Crystal & Symmetry & System & Method & Remark & Result \\
\hline
Na$_2$GeSSe$_2$ & Cmc2$_1$ & - & PBEsol & - & hole mass (harmonic mean over directions) 1.063 m_e; median energy of the optical transitions 5.471 eV \\
BaSrLaNbO$_6$ & Cm & - & r2SCAN & doubtful & hole mass (harmonic mean over directions) 3.303 m_e \\
C$_3$H$_4$I$_2$O$_2$ & P2$_1$/c & - & rVV10 & - & hole mass (harmonic mean over directions) 1.946 m_e \\
Zr$_3$Pt$_4$Sb$_4$ & I-42m & - & TASK & doubtful & hole mass (harmonic mean over directions) 0.465 m_e \\
CsRbK$_2$Sr$_4$Bi$_4$ & I4mm & - & GLLB-SC & - & hole mass (harmonic mean over directions) 1.012 m_e \\
InGa4Al2As7 & R3m & - & r2SCAN & - & hole mass (harmonic mean over directions) 0.210 m_e \\
Sr$_2$HfSe$_4$ & P2$_1$/m & constrained to the Ba$_2$HfSe$_4$ lattice & HSE06 & doubtful & hole mass (harmonic mean over directions) 1.236 m_e \\
BaSiCl$_6$ & Fm-3m & - & HSEsol+SOC & doubtful & hole mass (harmonic mean over directions) 2.828 m_e \\
CuBSSe & Cc & under an applied pressure of 8 GPa & PBEsol & - & hole mass (harmonic mean over directions) 0.332 m_e \\
C$_{12}$H$_{10}$P$_2$Te$_2$ & P1 & under an applied pressure of 4 GPa & rVV10 & - & hole mass (harmonic mean over directions) 0.759 m_e \\
Sc3GaAl4N8 & Cm & +2% biaxial strain in the (010) plane & r2SCAN & - & hole mass (harmonic mean over directions) 1.165 m_e; energy relative to the unstrained cell 9.123 meV/atom; mean in-plane stress, positive in tension 6.271 GPa \\
RbAlP & C2/m & - & GLLB-SC & - & hole mass (harmonic mean over directions) 0.581 m_e \\
CsCaBiBr$_6$ & P-31c & - & PBEsol & - & hole mass (harmonic mean over directions) 7.968 m_e \\
MgAlInGeO$_6$ & R3 & constrained to the MgAlInSnO$_6$ lattice & PBEsol & - & hole mass (harmonic mean over directions) 2.024 m_e \\
BeO & P42/mnm & +3% biaxial strain in the (100) plane, other dimensions held & LDA & - & hole mass (harmonic mean over directions) 1.272 m_e \\
ZrTeBrI & R3m & - & LDA & - & hole mass (harmonic mean over directions) 1.027 m_e \\
Hg$_3$Be$_2$S$_5$ & R3m & ε_[0001] = -2%, uniaxial & r2SCAN & - & hole mass (harmonic mean over directions) 0.302 m_e; energy relative to the unstrained cell 3.189 meV/atom; uniaxial stress, positive in tension -2.359 GPa \\
Ga$_4$C$_2$SSe & I-4 & - & optB88-vdW & - & hole mass (harmonic mean over directions) 0.274 m_e \\
SrAg2GeS3Se & P21 & - & PBEsol & doubtful: the gap is so narrow that the bands may be inverted & hole mass (harmonic mean over directions) 0.387 m_e \\
AlGaSe2Te & R3m & - & v2-sregTM & doubtful & hole mass (harmonic mean over directions) 0.464 m_e \\
C2H6Hg & P21/c & - & rVV10 & doubtful & hole mass (harmonic mean over directions) 2.103 m_e \\
Li$_2$InNiF$_8$ & Cmmm & under an applied pressure of 6 GPa & PBEsol & doubtful & hole mass (harmonic mean over directions) 4.431 m_e \\
Ba$_4$ZnO$_5$ & I4 & - & PBEsol & - & hole mass (harmonic mean over directions) 1.486 m_e \\
C$_7$H$_5$As & Pc & - & r2SCAN+rVV10 & - & hole mass (harmonic mean over directions) 1.533 m_e \\